{"formula": "ordered InP0.5As0.5", "sg": "Pca21", "case": "neutral vacant P site (Va_{P}), 32 atoms per supercell, pure elements as reference", "xc": "r2SCAN+SOC", "remark": "doubtful: it includes the strain energy of another functional's geometry", "E_form [eV]": 1.95}
{"formula": "MgSn2(110)", "sg": "C2/m", "case": "thickness t = 12.3 Å", "xc": "r2SCAN", "electron work function [eV]": 3.69}
{"formula": "HfPtSi", "sg": "Pnma", "case": "Ge-for-Si substitution (Ge_{Si}), on 1 of 8 sublattice sites", "xc": "TM", "remark": "doubtful: the cell isn't fully relaxed", "substitutional energy [eV]": 0.56}
{"formula": "Cu2ZrSSeTe", "sg": "C2/m", "xc": "PET-OMAD-S+D3(BJ) (machine-learned potential)", "formation energy from the elements [eV atom⁻¹]": -0.70}
{"formula": "ScInCr2O8", "sg": "P-3m1", "xc": "r2SCAN", "remark": "doubtful", "electron effective mass m* [m_0]": 1.19}
{"formula": "ordered Mg2In2.5Ga0.5(100)", "sg": "P-1", "case": "thickness t = 10.2 Å", "xc": "r2SCAN+D3(BJ)-ATM", "electron work function [eV]": 3.82}
{"formula": "MnHfSb2", "sg": "P-3m1", "xc": "r2SCAN-L", "DOS within ~0.2 eV of E_F [states/eV per atom]": 0.545, "average band velocity magnitude at E_F [10⁵ m/s]": 4.694, "near-E_F spin polarization [%]": 10.07, "largest on-site spin moment [μ_B]": 3.406}
{"formula": "PdAu2In3Sn", "sg": "P-1", "xc": "PET-OMAD-S (machine-learned potential)", "B_0 [GPa]": 66}
{"formula": "SrZrO3", "sg": "Pnma", "case": "In substituting for Sr, 1 in 8", "xc": "PET-OMat-S (machine-learned potential)", "substitutional energy [eV]": 5.03}
{"formula": "Au2AgCuIn", "sg": "R3m", "xc": "optPBE-vdW", "remark": "doubtful: it includes the strain energy of another functional's geometry", "formation energy from the elements [eV atom⁻¹]": 0.09}
{"formula": "Ir6Zn3Al2Ga", "sg": "Cmmm", "xc": "LDA", "DOS within ~0.4 eV of E_F [states/eV per atom]": 0.300}
{"formula": "Y4SbP2Bi", "sg": "P4/mmm", "xc": "PBEsol", "average volume per atom [Å^3/atom]": 25.8}
{"formula": "A15 Ta3Sn", "xc": "WC", "DOS within ~0.4 eV of E_F [states/eV per atom]": 1.034}
{"formula": "BaIrNiCu", "sg": "R3m", "case": "(11-20) surface, 6.3 Å film", "xc": "PBEsol", "electron work function [eV]": 3.53}
{"formula": "Fe2CoNiGe8", "sg": "Immm", "xc": "vdW-DF2", "theoretical VBM–CBM gap [eV]": 0.00}
{"formula": "Mg2Nb2O7(010)", "sg": "C2/m", "case": "thickness t = 13.1 Å", "xc": "r2SCAN+rVV10", "theoretical direct gap E_g,dir [eV]": 4.043}
{"formula": "LaYMn4Si4", "sg": "P4/mmm", "case": "Zn-for-Mn substitution (Zn_{Mn}), on 1 of 12 sublattice sites", "xc": "r2SCAN", "remark": "doubtful: the cells may be in different spin or electronic states, so their differences needn't come from the stated change", "unit cell dimension a [Å]": 4.111, "lattice constant c [Å]": 10.55, "mean distance between the dopant and its 4 nearest neighbours [Å]": 2.526, "ΔV/V (per-atom volumes) [%]": 7.273}
{"formula": "HfTi2N3", "sg": "P4/nmm", "case": "S-for-N substitution (S_{N}) (next to 6 Ti), on 1 of 24 sublattice sites", "xc": "r2SCAN", "DOS within ~0.4 eV of E_F [states/eV per atom]": 0.383}
{"formula": "GaAl3PAs3", "sg": "Pmm2", "case": "Zn substituting for Ga, 1 in 4", "xc": "r2SCAN", "unit cell dimension a [Å]": 3.981, "lattice constant b [Å]": 7.944, "lattice constant c [Å]": 5.616, "mean distance between the dopant and its 4 nearest neighbours [Å]": 2.419, "ΔV/V (per-atom volumes) [%]": -0.115}
{"formula": "In4Ga4N7As", "sg": "Pm", "xc": "r2SCAN", "formation energy from the elements [eV atom⁻¹]": -0.16}
{"formula": "ThCu2P2(11-20)", "sg": "P-3m1", "case": "thickness t = 7.9 Å", "xc": "HSE12s", "electron affinity [eV]": 3.15}
{"formula": "InAl3B2As6", "sg": "P1", "case": "Ga substituting for Al (site 2 of 3), 1 in 6", "xc": "r2SCAN", "substitutional energy [eV]": 0.35}
{"formula": "H8N2ClF", "sg": "F-43m", "xc": "HSE06", "volumetric mass density [g/cm³]": 1.567, "average distance from each atom to its closest neighbor [Å]": 1.212, "unit cell dimension a [Å]": 7.268, "mean interatomic distance between fluorine and its 4 nearest neighbouring atoms [Å]": 2.113, "mean interatomic distance between chlorine and its 4 nearest neighbouring atoms [Å]": 2.117}
{"formula": "CsO4Br(001)", "sg": "I41/amd", "case": "thickness t = 7.4 Å", "xc": "r2SCAN+D3(BJ)", "electron affinity [eV]": 3.11}